[r2SCAN+rVV10] Si(111):H (1 H per top Si), etch step (*Si)3Si• + HCl(g) → (*Si)3SiCl + H(g) (the dangling bond taking Cl from HCl), cell area 1.15 nm²: zero-point energy correction to the barrier relative to the adsorbed reactant = -0.13 eV, vibrational zero-point correction to the saddle-point energy relative to the infinitely separated reactants = -0.12 eV, vibrational zero-point correction to ΔE_ads of the unreacted molecule = 0.01 eV, zero-point correction ΔE_ZPE to the energy of reaction from isolated reactants to isolated products = -0.14 eV
[r2SCAN+rVV10] low-cristobalite SiO2(101) with 4.9 single silanol groups per square nanometre, reaction O-H* + SiH4 → O-SiH3* + H2 (first ligand exchange), 1.63 nm² supercell: ZPE correction to the activation barrier, relative to the adsorbed state = -0.07 eV, ZPE contribution to the saddle-point energy relative to the separated reactants = -0.03 eV, zero-point vibrational contribution to ΔE_ads in the pre-reaction state = 0.04 eV, difference in zero-point energy between the separated products and the separated reactants (products minus reactants) = -0.13 eV
[r2SCAN+rVV10] otherwise bare Si0.5Ge0.5(001)-2×1 surface, biaxially strained by −2.0% to match the in-plane lattice of Si, reaction SiCl2* → SiCl* + Cl* (decomposition of an adsorbed fragment; the group's Cl moves to a surface Ge atom that is bonded to its site) bridging neighbouring atoms of two dimers in one row (Si and Si), 2.36 nm² supercell (remark: one random arrangement of the alloy; the reference surface relaxed to a lower form): ZPVE correction to the activation barrier = -0.02 eV, ZPE correction to the reaction energy = -0.01 eV